| Compound | System | Method | Remark | log10(net TOF / s⁻¹) at 150 °C, without competing reactions | log10(net TOF / s⁻¹) at 250 °C, without competing reactions | log10(net TOF / s⁻¹) at 350 °C, without competing reactions | log10(net TOF / s⁻¹) at 450 °C, without competing reactions |
|---|---|---|---|---|---|---|---|
| dried amorphous SiO2, with strained, exposed Si and 1.4 free OH per nm² | reaction Ru(tmm)(CO)3 → Ru(tmm)(CO)2* + CO (Ru(tmm)(CO)3 = tricarbonyl(trimethylenemethane)ruthenium), 1.45 nm² cell, gas at 10 Pa | transition-state theory on HSE06-D3(BJ)//r²SCAN+rVV10 | r2SCAN+rVV10 missed its lab check on sticking probabilities; a lower path may exist; one patch of a glass that a learned potential made; the slab has a lower form; with estimated vibrations | -15.2 | -12.5 | -10.6 | -9.3 |